First-principles data

Formula & System & Method & Smallest bonded Ir–Ir distance [Å] & Maximum Ir–Ir bond length [Å] & Bond length between surface Ir and adsorbate N [Å] \\
\hline
0.25 ML O(fcc)/Ir(111)-(2×2) & surface Ir atom (bonded to 9 Ir, and to N of the adsorbate; 1.1 Å below the adsorbate-free surface's top heavy atom) beside intact adsorbed HNEt2, coverage 0.98 per nm² & r²SCAN+rVV10 & 2.72 & 2.80 & 2.23 \\